Computed values

polar Pca2₁ orthorhombic ZrO₂, (011) film, ε_biax = -1%, homogeneous ferroelectric switching with a tetragonal intermediate structure by DFT-PBEsol (remark: not checked against measurements) => ferroelectric switching barrier 40.0 meV per formula unit, half of the polarisation reversal 2P_s along the c-axis 56.6 μC cm⁻²
polar Pca2₁ phase of HfO₂ with 3.12 cat.% Mg and 3.12 cat.% Mo, fully relaxed, one Hf₃₀MgMoO₆₄ SQS, lowest unconstrained polarization switching pathway found for 32 f.u. by DFT (r2SCAN) (remark: not checked against measurements) => ferroelectric switching barrier 52.2 meV per formula unit
polar Pca2₁ phase of HfO₂ with 9.38 cat.% Sc and 9.38 cat.% V, unstressed, one Hf₂₆Sc₃V₃O₆₄ SQS, uniform polarization inversion, polar → tetragonal → reversed polar by r2SCAN+rVV10 (remark: not checked against measurements; the tetragonal structure is distorted) => ferroelectric switching barrier 54.2 meV per formula unit, energy of the switched state relative to the initial state, with the dopant sites unchanged 0.5 meV per formula unit, half of the polarisation reversal 2P_s along the c-axis 45.3 μC cm⁻²
polar o-Hf₀.₂₅Zr₀.₇₅O₂ with 3.12% of the cations replaced by Sr and 1.56% of the O sites left vacant as compensation, 0 GPa, one Zr₂₄Hf₇SrO₆₃ quasirandom supercell, spatially uniform +P to −P switching, cross-plane oxygen motion through Pbcm by r2SCAN+rVV10 (remark: not checked against measurements) => ferroelectric switching barrier 135.2 meV per formula unit, energy of the switched state relative to the initial state, with the dopant sites unchanged 0.3 meV per formula unit, half of the polarisation reversal 2P_s along the c-axis 64.8 μC cm⁻²
polar orthorhombic (Pca21) Hf0.5Zr0.5O2 with Ca on 6.25% of the cation sites and Ta on 12.5% of the cation sites, stress-free, one quasi-random Hf13Zr13Ta4Ca2O64 cell, lowest unconstrained path found for polarization reversal in 32 formula units by DFT-PBEsol (remark: not checked against measurements) => ferroelectric switching barrier 38.3 meV per formula unit
polar o-ZrO₂ with 6.25% of the cations replaced by Lu and 1.56% of the O sites left vacant as compensation, (111) layer under equibiaxial strain of +2%, one Zr₃₀Lu₂O₆₃ special quasi-random cell, domain-wall-free switching through Pbcm with oxygen displaced across the cation layers by HSE06 on r2SCAN+rVV10 geometries (remark: not checked against measurements) => ferroelectric switching barrier 182.5 meV per formula unit
polar orthorhombic (Pca21) Hf0.5Zr0.5O2 with Ba on 3.12% of the cation sites and compensating vacancies on 1.56% of the O sites, (001) film at -2% biaxial strain, one quasi-random Zr16Hf15BaO63 cell, uniform polarization reversal with oxygen crossing the cation planes, through Pbcm by DFT (r2SCAN) (remark: not checked against measurements) => ferroelectric switching barrier 133.8 meV per formula unit, energy of the switched state relative to the initial state, with the dopant sites unchanged 0.7 meV per formula unit, half of the polarisation reversal 2P_s along the c-axis 63.2 μC cm⁻²
Ce-substituted Pca2₁ Hf₀.₅Zr₀.₅O₂, 12.5% of cation sites, (001) layer under equibiaxial strain of +2%, one Hf₁₄Zr₁₄Ce₄O₆₄ special quasi-random cell, domain-wall-free switching through Pbcm with oxygen displaced across the cation layers by HSE06 on r2SCAN+rVV10 geometries (remark: not checked against measurements) => ferroelectric switching barrier 192.5 meV per formula unit
polar o-Hf₀.₅Zr₀.₅O₂ with 6.25% of the cations replaced by Ca and 3.12% of the O sites left vacant as compensation, (001) layer under equibiaxial strain of 0%, one Hf₁₅Zr₁₅Ca₂O₆₂ special quasi-random cell, domain-wall-free switching through Pbcm with oxygen displaced across the cation layers by r2SCAN+rVV10 (remark: not checked against measurements) => ferroelectric switching barrier 144.5 meV per formula unit, energy of the switched state relative to the initial state, with the dopant sites unchanged 1.3 meV per formula unit, half of the polarisation reversal 2P_s along the c-axis 64.1 μC cm⁻²
w-GaN:Cr with Cr at 4.17% of cation sites, stress-free, single Ga₄₆Cr₂N₄₈ special quasirandom structure, collective polarization reversal through the hexagonal-BN-like intermediate by r2SCAN+rVV10 (remark: not checked against measurements) => ferroelectric switching barrier 446.2 meV per formula unit, energy of the switched state relative to the initial state, with the dopant sites unchanged 0.0 meV per formula unit
polar orthorhombic (Pca21) HfO2 with Gd on 6.25% of the cation sites and compensating vacancies on 1.56% of the O sites, (111) film at +1% biaxial strain, one quasi-random Hf30Gd2O63 cell, uniform polarization reversal through the tetragonal structure by r2SCAN+rVV10 (remark: not checked against measurements) => ferroelectric switching barrier 66.8 meV per formula unit, energy of the switched state relative to the initial state, with the dopant sites unchanged 21.4 meV per formula unit, half of the polarisation reversal 2P_s along the c-axis 46.9 μC cm⁻², Ps (⊥ film plane) 27.0 μC cm⁻²
N,F-codoped polar orthorhombic ZrO₂ (Pca2_1) with N on 1.56% and F on 1.56% of the anion sites, σ = 0, Zr₃₂O₆₂NF cell, lowest unconstrained +P → −P path found for 32 f.u. by HSE06 on r2SCAN+rVV10 geometries (remark: not checked against measurements; its saddle is one of uniform reversal) => ferroelectric switching barrier 41.0 meV per formula unit
w-GaN:Lu with Lu at 33.3% of cation sites, (0001) thin film, -1% epitaxial strain, one Ga₃₂Lu₁₆N₄₈ SQS supercell, lowest unconstrained path found for ferroelectric switching of 48 f.u. by DFT (LDA) (remark: not checked against measurements) => ferroelectric switching barrier 79.9 meV per formula unit
polar orthorhombic (Pca21) HfO2 with Ti on 12.5% of the cation sites, (111) film at -2% biaxial strain, one quasi-random Hf28Ti4O64 cell, uniform polarization reversal with the polar and spacer layers swapping roles by HSE06 on r2SCAN+rVV10 geometries (remark: not checked against measurements) => ferroelectric switching barrier 29.8 meV per formula unit
polar orthorhombic (Pca21) ZrO2 with Sc on 12.5% of the cation sites and compensating vacancies on 3.12% of the O sites, (001) film at -2% biaxial strain, one quasi-random Zr28Sc4O62 cell, uniform polarization reversal through the tetragonal structure by r2SCAN+rVV10 (remark: not checked against measurements; the polar phase is strongly distorted; the path passes a structure below both polar states) => ferroelectric switching barrier 8.2 meV per formula unit
polar orthorhombic (Pca21) HfO2 with Al on 12.5% of the cation sites and W on 6.25% of the cation sites, stress-free, one quasi-random Hf26Al4W2O64 cell, uniform polarization reversal through the tetragonal structure by DFT-PBEsol (remark: not checked against measurements; probably an upper bound; the tetragonal structure is distorted) => ferroelectric switching barrier 16.1 meV per formula unit
(Mg, W)-codoped w-AlN with Mg on 25% and W on 8.33% of cation sites, stress-free, single Al₃₂Mg₁₂W₄N₄₈ special quasirandom structure, collective polarization reversal through the hexagonal-BN-like intermediate by DFT (r2SCAN) (remark: not checked against measurements; an electronic state is unsure; a structure has almost no gap, so the k-mesh may be too coarse) => ferroelectric switching barrier 117.6 meV per formula unit, energy of the switched state relative to the initial state, with the dopant sites unchanged 23.3 meV per formula unit
polar orthorhombic (Pca21) Hf0.5Zr0.5O2 with uncompensated vacancies on 1.56% of the O sites, (111) film at +2% biaxial strain, one quasi-random Hf16Zr16O63 cell, uniform polarization reversal with oxygen crossing the cation planes, through Pbcm by DFT (LDA) (remark: not checked against measurements) => ferroelectric switching barrier 157.1 meV per formula unit, energy of the switched state relative to the initial state, with the dopant sites unchanged -2.8 meV per formula unit, half of the polarisation reversal 2P_s along the c-axis 68.7 μC cm⁻²
polar Pca2₁ phase of ZrO₂ with 3.12 cat.% Si and 3.12 cat.% Sn, unstressed, one Zr₃₀SiSnO₆₄ SQS, uniform polarization inversion, polar → tetragonal → reversed polar by r2SCAN+rVV10 (remark: not checked against measurements; the path passes a structure below both polar states) => ferroelectric switching barrier 8.0 meV per formula unit
Hf-substituted wurtzite AlN (cation-site fraction 6.25%) with compensating cation vacancies (cation-site fraction 2.08%), (0001) thin film, 0% epitaxial strain, one Al₄₄Hf₃N₄₈ SQS supercell, lowest unconstrained path found for ferroelectric switching of 48 f.u. by r2SCAN+rVV10 (remark: not checked against measurements) => ferroelectric switching barrier 80.6 meV per formula unit
polar Pca2₁ phase of Hf₀.₅Zr₀.₅O₂ with 3.12 cat.% Ge and 3.12 cat.% Ti, unstressed, one Hf₁₅Zr₁₅GeTiO₆₄ SQS, uniform polarization inversion, polar → tetragonal → reversed polar by r2SCAN+rVV10 (remark: not checked against measurements) => ferroelectric switching barrier 39.4 meV per formula unit, energy of the switched state relative to the initial state, with the dopant sites unchanged 3.4 meV per formula unit, half of the polarisation reversal 2P_s along the c-axis 49.3 μC cm⁻²
polar o-HfO₂ with 6.25% of the cations replaced by Sr and 3.12% of the O sites left vacant as compensation, ε = 0% (biaxial), (111) film, Hf₃₀Sr₂O₆₂ SQS supercell, uniform P reversal, spacer and polar layers trading places by r2SCAN+rVV10 (remark: not checked against measurements) => ferroelectric switching barrier 71.6 meV per formula unit, energy of the switched state relative to the initial state, with the dopant sites unchanged 56.7 meV per formula unit, half of the polarisation reversal 2P_s along the c-axis 46.3 μC cm⁻², Ps (⊥ film plane) 26.9 μC cm⁻²
polar Pca2₁ phase of ZrO₂ with 6.25 cat.% Ba and 12.5 cat.% Nb, 0 GPa, one Zr₂₆Nb₄Ba₂O₆₄ quasirandom supercell, spatially uniform +P to −P switching, cross-plane oxygen motion through Pbcm by DFT (LDA) (remark: not checked against measurements) => ferroelectric switching barrier 75.6 meV per formula unit, energy of the switched state relative to the initial state, with the dopant sites unchanged 1.8 meV per formula unit, half of the polarisation reversal 2P_s along the c-axis 61.9 μC cm⁻²
(Ca, Hf)-codoped w-GaN with Ca on 8.33% and Hf on 8.33% of cation sites, (0001)-oriented film at +2% epitaxial strain, biaxial, one Ga₄₀Ca₄Hf₄N₄₈ special quasirandom structure, uniform switching through the hexagonal layered (h-BN-type) phase by DFT-PBEsol (remark: not checked against measurements) => ferroelectric switching barrier 324.2 meV per formula unit, energy of the switched state relative to the initial state, with the dopant sites unchanged 10.6 meV per formula unit, half of the polarisation reversal 2P_s along the c-axis 114.9 μC cm⁻²